In the lab, TiO2 (rutile, P42/mnm) shows a mean surface energy of 2.2 J/m² (anhydrous surface).
Q: What does WC give for rutile TiO2(001) surface (space group P42/mnm) (thickness t = 4.5 Å) (remark: doubtful: it includes the strain energy of another functional's geometry)?
A: The surface energy is 2.1 J/m2.

Q: What does PBEsol give for ZrSiC2(11-20) surface (space group R3m) (thickness t = 6.6 Å) (remark: doubtful: it includes the strain energy of another functional's geometry)?
A: The surface energy is 1.6 J/m2.